Simulation summary

Q: What does LDA on r²SCAN+rVV10 geometries give for a shorted thin-film capacitor of wurtzite-structured AlN(0001) with Hf-terminated HfN(111) as top and bottom electrodes (8 cation monolayers, single-domain state, abrupt contacts to rs-HfN strained onto the film) (remark: not checked against measurements)?
A: The out-of-plane E-field in the film (negative if depolarizing) is 8.8 MV/cm.

Q: What does ωB97M-V//ωB97X-D3(BJ) give for dissociative electron capture by gaseous InH2Cl to give InH2 + Cl⁻ (remark: not checked against measurements)?
A: The 0 K thermochemical threshold energy is 0.64 eV.

Task: estimate the r²SCAN+rVV10 result for a short-circuited TiN(001)/BaTiO3(001)/TiN(001) heterostructure with BaTiO3 in the tetragonal P4mm phase (16 cation planes thick, ending in TiO2 below and BaO above, rock-salt TiN strained to fit the film, abrupt single-domain model, polarized away from the top interface, planes counted from the interface that the polarization points away from) (remark: not checked against measurements; the electrode is strained by up to 6.1%).
Answer: avg. cation Bader charge, cation plane no. 13 1.56 e, avg. cation Bader charge, cation plane no. 14 2.27 e, avg. cation Bader charge, cation plane no. 15 1.56 e and avg. cation Bader charge, cation plane no. 16 2.08 e

Q: What does optB88-vdW on rev-vdW-DF2 geometries give for an ordered monolayer of the alcohol C8H18O (R-OH → RO* + H*, R = octyl, H* on a surface anion) on bare α-Al2O3(0001) (5.11 molecules per nm², 1 per cell) (remark: not checked against measurements)?
A: The grafting energy per molecule from the vapour onto the ungrafted surface (favourable when negative) is -2.61 eV.

Task: estimate the ωB97M-V//r²SCAN+rVV10 result for SiMe2(NMe2)2 adsorbed on bare Si0.5Ge0.5(100), with buckled dimers (p(2×2)) (coverage 0.82 per nm², reacted: split into SiC4H12N (on Ge and Si) and C2H6N (on Si), 1 Si-N bond opened) (remark: the same calculation in r2SCAN+rVV10 missed its lab check; one random arrangement of the alloy; other products may be lower).
Answer: E_ads for reactive adsorption from the gas phase (negative if exothermic) -3.06 eV

Q: What does ωB97X-D3(BJ) give for the gas-phase ligand-exchange TS for Ga(C2H5)3 + Si2H6 → GaH(C2H5)2 + CH3CH2SiH2SiH3 (singlet PES)?
A: The d(Ga–C) of the breaking bond is 2.19 angstrom, the Mayer bond order of the breaking Ga–C bond is 0.49, the d(Si–H) of the breaking bond is 1.70 angstrom, the Mayer bond order of the breaking Si–H bond is 0.42, the r_Ga–H (forming bond) is 1.68 angstrom and the Mayer's bond order for the nascent gallium-hydrogen bond is 0.46.

Task: estimate the r²SCAN+rVV10 + transition-state theory with a kT/h prefactor result for regular Zn-O bonding site near the all-amorphous interface of HfO2 on InGaZnO4 (0.4 Å into the amorphous HfO2 from interface 1, total charge 0, reaction: among the atoms of Zn-O + HF, a step that breaks Ga-O, Ga-O, Zn-O, Zn-O, O-H, Hf-O and Hf-O and forms Zn-O, O-H and Hf-O) (remark: one path at one site in one model; a more direct path may be much lower; more than one step, with one saddle converged; not checked against measurements).
Answer: lg(kf/s⁻¹), ZPE-corrected, at 125 °C -9.8, lg(kf/s⁻¹), ZPE-corrected, at 400 °C -0.3, log10 of the ZPE-corrected reverse rate constant in s⁻¹ at 125 °C -11.7 and log10 of the ZPE-corrected reverse rate constant in s⁻¹ at 400 °C -1.4

Task: estimate the r²SCAN+rVV10 result for the band of the symmetric In-C stretch of CH3 bonded to In (one mode per cell) at the reacting site after the step O-H* + InMe3 → O-InMe2* + CH4 on OH-terminated α-cristobalite SiO2(101) with 4.9 single Si-OH groups per nm² (supercell cross-section 1.6 nm²) (remark: not checked against measurements; the product may have lower forms).
Answer: infrared intensity I⊥ (per cell, field perpendicular to the surface plane) 3.9 km/mol